Computed values

| compound | system | method | remark | result |
|---|---|---|---|---|
| amorphous In-Ga-Zn-O (In:Ga:Zn = 2:3:1) | O atom (neighbours In at 2.10 Å (which has 5 O), In at 2.13 Å (5 O), In at 2.22 Å (6 O), In at 2.31 Å (6 O)), undefected host, quenched structure no. 2, broadening width 1 eV, energies corrected to reproduce the experimental peak in ZnO | r2SCAN with a full core hole | not checked against measurements; a learned potential made the glass | X-ray absorption cross-section σ at O K-edge peak 1 of 3 1.09 Mb; O K-edge XAS peak cross-section (peak 2 of 3) 0.93 Mb; oxygen K-edge X-ray absorption cross section at peak 3 of 3 0.38 Mb |
| amorphous indium-gallium oxide (1:2 In:Ga) | O atom (neighbours Ga at 1.94 Å (which has 5 O), In at 2.10 Å (6 O), Ga at 2.13 Å (6 O), In at 2.14 Å (5 O)), quenched configuration 1, free of defects, after an energy-lowering rearrangement, broadening width 1 eV, measured ZnO peak used as the energy calibration standard | r2SCAN with half a core hole | not checked against measurements; a learned potential made the glass | X-ray absorption cross-section σ at O K-edge peak 1 of 2 0.76 Mb; O K-edge XAS peak cross-section (peak 2 of 2) 1.47 Mb |
| amorphous In-Ga-Zn-O (In:Ga:Zn = 1:2:1) | O atom (neighbours Ga at 1.84 Å (which has 5 O), Ga at 1.86 Å (5 O), Zn at 2.08 Å (5 O), Zn at 2.09 Å (4 O)), undefected host, quenched structure no. 5, broadening width 1 eV, energies corrected to reproduce the experimental peak in ZnO | LAK with a full core hole on r2SCAN geometries | not checked against measurements; a learned potential made the glass | X-ray absorption cross-section σ at O K-edge peak 1 of 2 0.86 Mb; O K-edge XAS peak cross-section (peak 2 of 2) 0.99 Mb |
| amorphous indium-gallium oxide (2:1 In:Ga) | O atom (neighbours Ga at 1.85 Å (which has 4 O), Ga at 1.86 Å (4 O), In at 2.21 Å (4 O)), undefected host, quenched structure no. 1, broadening width 1 eV, energies corrected to reproduce the experimental peak in ZnO | r2SCAN with half a core hole | not checked against measurements; a learned potential made the glass | X-ray absorption cross-section σ at O K-edge peak 1 of 3 1.21 Mb; O K-edge XAS peak cross-section (peak 2 of 3) 1.16 Mb; oxygen K-edge X-ray absorption cross section at peak 3 of 3 0.46 Mb |
| amorphous indium-zinc oxide (5:1 In:Zn) | O atom (neighbours In at 2.10 Å (which has 5 O), In at 2.12 Å (5 O), In at 2.33 Å (6 O), Zn at 2.46 Å (5 O)), undefected host, quenched structure no. 2, broadening width 1 eV, energies corrected to reproduce the experimental peak in ZnO | LAK with a full core hole on r2SCAN geometries | not checked against measurements; a learned potential made the glass | X-ray absorption cross-section σ at O K-edge peak 1 of 3 1.30 Mb; O K-edge XAS peak cross-section (peak 2 of 3) 0.58 Mb; oxygen K-edge X-ray absorption cross section at peak 3 of 3 0.40 Mb |
| amorphous In-Ga-Zn-O (In:Ga:Zn = 2:1:2) | O atom (neighbours Ga at 1.86 Å (which has 5 O), Zn at 2.01 Å (4 O), In at 2.08 Å (5 O)), undefected host, quenched structure no. 5, broadening width 1 eV, energies corrected to reproduce the experimental peak in ZnO | r2SCAN with a full core hole | not checked against measurements; a learned potential made the glass | X-ray absorption cross-section σ at O K-edge peak 1 of 3 1.01 Mb; O K-edge XAS peak cross-section (peak 2 of 3) 0.90 Mb; oxygen K-edge X-ray absorption cross section at peak 3 of 3 0.50 Mb |
| amorphous In-Ga-Zn-O (In:Ga:Zn = 3:1:2) | O atom (neighbours Zn at 1.91 Å (which has 4 O), Zn at 1.92 Å (4 O), In at 2.07 Å (5 O)), undefected host, quenched structure no. 5, broadening width 1 eV, energies corrected to reproduce the experimental peak in ZnO | LAK with a full core hole on r2SCAN geometries | not checked against measurements; a learned potential made the glass | X-ray absorption cross-section σ at O K-edge peak 1 of 2 1.05 Mb; O K-edge XAS peak cross-section (peak 2 of 2) 0.55 Mb |
| amorphous indium-zinc oxide (2:1 In:Zn) | O atom (neighbours Zn at 2.03 Å (which has 4 O), In at 2.17 Å (5 O), In at 2.18 Å (5 O), In at 2.31 Å (5 O)), undefected host, quenched structure no. 4, broadening width 1 eV, energies corrected to reproduce the experimental peak in ZnO | r2SCAN with half a core hole | not checked against measurements; a learned potential made the glass | X-ray absorption cross-section σ at O K-edge peak 1 of 2 1.23 Mb; O K-edge XAS peak cross-section (peak 2 of 2) 1.02 Mb |
| amorphous indium-gallium oxide (3:1 In:Ga) | O atom (neighbours Ga at 1.98 Å (which has 4 O), In at 2.15 Å (5 O), In at 2.22 Å (5 O), In at 2.27 Å (5 O); 2.7 Å from the defect) at an O vacancy (charge 0; the missing O was bonded to 4 In; nearest metals In at 1.5 Å, In at 2.2 Å, In at 2.2 Å, In at 2.5 Å and In at 3.7 Å), smeared by 1 eV, energy axis anchored to the peak position measured for ZnO | r2SCAN with a full core hole | not checked against measurements; a learned potential made the glass | X-ray absorption cross-section σ at O K-edge peak 1 of 2 0.83 Mb; O K-edge XAS peak cross-section (peak 2 of 2) 0.89 Mb |
| amorphous indium-gallium oxide (1:5 In:Ga) | O atom (neighbours Ga at 1.85 Å (which has 4 O), Ga at 1.96 Å (5 O), In at 2.13 Å (5 O)), undefected host, quenched structure no. 2, broadening width 1 eV, energies corrected to reproduce the experimental peak in ZnO | LAK with a full core hole on r2SCAN geometries | not checked against measurements; a learned potential made the glass | X-ray absorption cross-section σ at O K-edge peak 1 of 3 1.37 Mb; O K-edge XAS peak cross-section (peak 2 of 3) 0.66 Mb; oxygen K-edge X-ray absorption cross section at peak 3 of 3 0.70 Mb |
| amorphous In-Ga-Zn-O (In:Ga:Zn = 1:1:2) | O atom (neighbours Ga at 1.86 Å (which has 4 O), Zn at 1.94 Å (4 O), Zn at 2.01 Å (4 O), In at 2.32 Å (6 O)), undefected host, quenched structure no. 7, broadening width 1 eV, energies corrected to reproduce the experimental peak in ZnO | r2SCAN with half a core hole | not checked against measurements; a learned potential made the glass | X-ray absorption cross-section σ at O K-edge peak 1 of 2 1.08 Mb; O K-edge XAS peak cross-section (peak 2 of 2) 1.55 Mb |
| amorphous InGaZnO4 (cooled at 3 K/ps) | O atom (neighbours Zn at 1.94 Å (which has 4 O), Zn at 1.95 Å (4 O), Zn at 2.01 Å (4 O), In at 2.11 Å (6 O)), defect-free, quenched sample 7, 1 eV broadening, energy scale calibrated to ZnO's measured peak | LAK with a full core hole on r2SCAN geometries | not checked against measurements; a learned potential made the glass | X-ray absorption cross-section σ at O K-edge peak 1 of 2 1.29 Mb; O K-edge XAS peak cross-section (peak 2 of 2) 0.74 Mb |
| amorphous In-Ga-Zn-O (In:Ga:Zn = 5:1:6) | O atom (of a hydroxyl; neighbours In at 2.19 Å (which has 5 O), In at 2.19 Å (6 O), In at 2.25 Å (5 O); H at 0.969 Å; 0.97 Å from the defect) at interstitial H (charge +1; as a hydroxyl; nearest metals In at 2.5 Å, In at 2.6 Å, In at 2.7 Å, Ga at 2.7 Å and Zn at 3.0 Å), smeared by 1 eV, energy axis anchored to the peak position measured for ZnO | r2SCAN with half a core hole | not checked against measurements; a learned potential made the glass | X-ray absorption cross-section σ at O K-edge peak 1 of 3 1.33 Mb; O K-edge XAS peak cross-section (peak 2 of 3) 1.01 Mb; oxygen K-edge X-ray absorption cross section at peak 3 of 3 1.09 Mb |
| amorphous In-Zn oxide (In:Zn = 1:2) | O atom (neighbours Zn at 1.93 Å (which has 4 O), Zn at 1.96 Å (4 O), In at 2.17 Å (6 O), In at 2.35 Å (6 O)), defect-free, quenched sample 3, 1 eV broadening, energy scale calibrated to ZnO's measured peak | r2SCAN with half a core hole | not checked against measurements; a learned potential made the glass | X-ray absorption cross-section σ at O K-edge peak 1 of 4 0.89 Mb; O K-edge XAS peak cross-section (peak 2 of 4) 0.99 Mb; oxygen K-edge X-ray absorption cross section at peak 3 of 4 0.96 Mb; photoabsorption cross-section σ at O K-edge peak 4 of 4 0.53 Mb |
| amorphous indium-gallium oxide (1:1 In:Ga) | O atom (neighbours Ga at 1.79 Å (which has 4 O), In at 2.11 Å (5 O), In at 2.12 Å (6 O)), undefected host, quenched structure no. 5, broadening width 1 eV, energies corrected to reproduce the experimental peak in ZnO | r2SCAN with a full core hole | not checked against measurements; a learned potential made the glass | X-ray absorption cross-section σ at O K-edge peak 1 of 3 1.09 Mb; O K-edge XAS peak cross-section (peak 2 of 3) 0.71 Mb; oxygen K-edge X-ray absorption cross section at peak 3 of 3 0.55 Mb |
| amorphous gallium-zinc oxide (1:1 Ga:Zn) | O atom (neighbours Ga at 1.91 Å (which has 4 O), Zn at 1.92 Å (4 O), Zn at 1.98 Å (4 O), Zn at 2.17 Å (4 O); 3.84 Å from the defect) at an O vacancy (charge 0; the missing O was bonded to 2 Ga and 1 Zn; nearest metals Ga at 1.5 Å, Ga at 1.7 Å, Ga at 3.5 Å, Ga at 3.6 Å and Zn at 3.6 Å), smeared by 1 eV, energy axis anchored to the peak position measured for ZnO | LAK with a full core hole on r2SCAN geometries | not checked against measurements; a learned potential made the glass; includes a lasting rearrangement of the glass | X-ray absorption cross-section σ at O K-edge peak 1 of 3 1.08 Mb; O K-edge XAS peak cross-section (peak 2 of 3) 1.03 Mb; oxygen K-edge X-ray absorption cross section at peak 3 of 3 0.37 Mb |
| amorphous indium-zinc oxide (1:1 In:Zn) | O atom (neighbours Zn at 2.03 Å (which has 4 O), In at 2.18 Å (4 O), In at 2.42 Å (5 O), In at 2.42 Å (6 O); 2.07 Å from the defect) at an O vacancy (charge +2; the missing O was bonded to 1 In and 2 Zn; nearest metals Zn at 2.0 Å, Zn at 2.1 Å, In at 2.2 Å, Zn at 3.4 Å and Zn at 3.6 Å), smeared by 1 eV, energy axis anchored to the peak position measured for ZnO | LAK with a full core hole on r2SCAN geometries | not checked against measurements; a learned potential made the glass | X-ray absorption cross-section σ at O K-edge peak 1 of 2 0.88 Mb; O K-edge XAS peak cross-section (peak 2 of 2) 0.64 Mb |
| amorphous In-Ga-Zn-O (In:Ga:Zn = 2:1:3) | O atom (neighbours Zn at 1.91 Å (which has 4 O), Ga at 1.91 Å (4 O), Zn at 1.96 Å (4 O), In at 2.26 Å (6 O); 2.78 Å from the defect) at an O vacancy (charge 0; the missing O was bonded to 2 In and 1 Zn; nearest metals In at 2.0 Å, Zn at 2.3 Å, In at 2.6 Å, Zn at 2.6 Å and In at 3.0 Å), smeared by 1 eV, energy axis anchored to the peak position measured for ZnO | r2SCAN with a full core hole | not checked against measurements; a learned potential made the glass; it may ionize in a larger cell | X-ray absorption cross-section σ at O K-edge peak 1 of 3 1.04 Mb; O K-edge XAS peak cross-section (peak 2 of 3) 1.05 Mb; oxygen K-edge X-ray absorption cross section at peak 3 of 3 0.41 Mb |
| glassy In2O3 | O atom (neighbours In at 2.13 Å (which has 5 O), In at 2.14 Å (6 O), In at 2.26 Å (5 O)), undefected host, quenched structure no. 5, broadening width 1 eV, energies corrected to reproduce the experimental peak in ZnO | r2SCAN with half a core hole | not checked against measurements; a learned potential made the glass | X-ray absorption cross-section σ at O K-edge peak 1 of 4 0.96 Mb; O K-edge XAS peak cross-section (peak 2 of 4) 0.99 Mb; oxygen K-edge X-ray absorption cross section at peak 3 of 4 0.73 Mb; photoabsorption cross-section σ at O K-edge peak 4 of 4 0.45 Mb |
| amorphous Ga-Zn oxide (Ga:Zn = 2:1) | O atom (neighbours Ga at 1.82 Å (which has 4 O), Ga at 1.84 Å (4 O), Zn at 2.05 Å (4 O)), defect-free, quenched sample 4, 1 eV broadening, energy scale calibrated to ZnO's measured peak | r2SCAN with half a core hole | not checked against measurements; a learned potential made the glass | X-ray absorption cross-section σ at O K-edge peak 1 of 2 1.18 Mb; O K-edge XAS peak cross-section (peak 2 of 2) 0.47 Mb |
| amorphous In-Ga-Zn-O (In:Ga:Zn = 1:3:2) | O atom (neighbours Ga at 1.87 Å (which has 4 O), Ga at 1.95 Å (5 O), Zn at 1.96 Å (4 O)), undefected host, quenched structure no. 6, broadening width 1 eV, energies corrected to reproduce the experimental peak in ZnO | r2SCAN with half a core hole | not checked against measurements; a learned potential made the glass | X-ray absorption cross-section σ at O K-edge peak 1 of 3 1.14 Mb; O K-edge XAS peak cross-section (peak 2 of 3) 1.33 Mb; oxygen K-edge X-ray absorption cross section at peak 3 of 3 0.99 Mb |
| amorphous gallium-zinc oxide (1:5 Ga:Zn) | O atom (neighbours Zn at 1.87 Å (which has 4 O), Zn at 1.92 Å (5 O), Zn at 1.92 Å (4 O), Zn at 2.08 Å (5 O)), undefected host, quenched structure no. 4, broadening width 1 eV, energies corrected to reproduce the experimental peak in ZnO | r2SCAN with a full core hole | not checked against measurements; a learned potential made the glass | X-ray absorption cross-section σ at O K-edge peak 1 of 3 1.15 Mb; O K-edge XAS peak cross-section (peak 2 of 3) 0.55 Mb; oxygen K-edge X-ray absorption cross section at peak 3 of 3 0.53 Mb |
| amorphous In-Ga-Zn-O (In:Ga:Zn = 3:2:1) | O atom (neighbours In at 2.03 Å (which has 5 O), In at 2.07 Å (6 O), In at 2.09 Å (5 O)), undefected host, quenched structure no. 1, broadening width 1 eV, energies corrected to reproduce the experimental peak in ZnO | r2SCAN with half a core hole | not checked against measurements; a learned potential made the glass | X-ray absorption cross-section σ at O K-edge peak 1 of 3 0.87 Mb; O K-edge XAS peak cross-section (peak 2 of 3) 0.79 Mb; oxygen K-edge X-ray absorption cross section at peak 3 of 3 0.83 Mb |
| amorphous In-Ga-Zn-O (In:Ga:Zn = 1:3:6) | O atom (neighbours Zn at 1.90 Å (which has 4 O), Zn at 1.92 Å (4 O), Zn at 1.96 Å (4 O), Zn at 2.34 Å (4 O); 2.35 Å from the defect) at an O vacancy (charge 0; the missing O was bonded to 1 Ga and 3 Zn; nearest metals Zn at 1.5 Å, Ga at 1.6 Å, Zn at 2.0 Å, Zn at 2.7 Å and Zn at 3.5 Å), smeared by 1 eV, energy axis anchored to the peak position measured for ZnO | r2SCAN with a full core hole | not checked against measurements; a learned potential made the glass | X-ray absorption cross-section σ at O K-edge peak 1 of 3 1.08 Mb; O K-edge XAS peak cross-section (peak 2 of 3) 0.74 Mb; oxygen K-edge X-ray absorption cross section at peak 3 of 3 0.50 Mb |